- CsK4CuO2Se (space group P4/mmm): DFT (PBEsol) electron band mass 0.64 m_e
- Mg$_2$Pb$_4$S$_5$Se (space group #25): BEEF-vdW electron band mass 0.27 m_e
- TiSi$_3$C$_4$ (space group #160): GFN1-xTB (tight binding) electron band mass 2.20 m_e
- Na$_2$HfZr$_3$N$_6$ (space group #8): DFT (PBEsol) (remark: doubtful) electron band mass 0.68 m_e
- ScCuOTe (space group #129): r2SCAN meta-GGA electron band mass 1.45 m_e
- NaAuHPS$_4$ (space group #1): r2SCAN+SOC (remark: doubtful) electron band mass 1.26 m_e
- Cd$_2$TiO$_4$ (space group #12): DFT (PBEsol) electron band mass 0.32 m_e
- Cl1 N3 Pb1 (space group P21/m, monoclinic): SG4 (remark: doubtful) electron band mass 0.73 m_e
- Na$_2$YGaS$_4$ (space group #82): r2SCAN meta-GGA electron band mass 0.77 m_e
- K$_2$PtS$_2$ (space group #36): r2SCAN meta-GGA electron band mass 0.75 m_e
- Sr$_2$TeBr$_2$ (space group #166): rev-vdW-DF2 electron band mass 0.58 m_e
- TiVSn$_2$O$_8$ (space group #71): r2SCAN+D3(BJ)-ATM (remark: doubtful) electron band mass 4.32 m_e
- Ga$_2$AlB$_2$P$_5$ (space group #8): r2SCAN meta-GGA electron band mass 0.33 m_e
- AgCuZnGeS$_4$ (space group #82): DFT (PBEsol) electron band mass 0.09 m_e
- CsNO$_2$ (space group #44): r2SCAN meta-GGA (remark: doubtful) electron band mass 4.01 m_e
- InGa$_2$Al$_2$Sb$_5$ (space group #44): DFT-LDA electron band mass 0.04 m_e
- Zn$_5$SSe$_4$ (space group #119): DFT-LDA electron band mass 0.10 m_e
- NaCaCO$_3$F (space group #187): TASK electron band mass 1.51 m_e
- F6 Na1 Ru1 (space group R-3, rhombohedral): HISS (remark: doubtful: it relaxed to a cell whose proportions differ from the given one's by over 8%) electron band mass 6.82 m_e
- NaAgN$_2$O$_6$ (space group #148): LMBJ electron band mass 3.86 m_e
- Cs$_2$Cd$_2$F$_4$BrCl (space group #107): DFT (PBEsol) electron band mass 0.42 m_e
- LiTiRhSi (space group #216): WC electron band mass 0.73 m_e
- TiVBr$_6$ (space group #162): HSE06+D3(BJ) electron band mass 1.26 m_e
- NaAgC$_2$ (space group #123): mBJ electron band mass 0.45 m_e
- NaIrS$_2$ (space group #160): DFT (PBEsol) electron band mass 0.34 m_e
- CaAl2Te4 (space group I422): DFT (PBEsol) electron band mass 0.26 m_e
- MgGeN$_2$ (space group #122): HSE06 hybrid DFT electron band mass 0.25 m_e
- Sr3Mg2Cu2As4 (space group P-3m1): DFT (PBEsol) electron band mass 0.63 m_e
- Sb$_2$S$_2$Se (space group #160): rev-vdW-DF2 (remark: doubtful: two programs disagree under rev-vdW-DF2) electron band mass 0.47 m_e
- CsK$_3$Se$_2$ (space group #115): r2SCAN meta-GGA electron band mass 0.34 m_e
- BiInO$_2$S (space group #99): DFT (PBEsol) (remark: doubtful) electron band mass 0.36 m_e
- MgTl$_2$Se$_4$ (space group #111): DFT (PBEsol) (remark: doubtful: the gap is so narrow that the bands may be inverted) electron band mass 0.05 m_e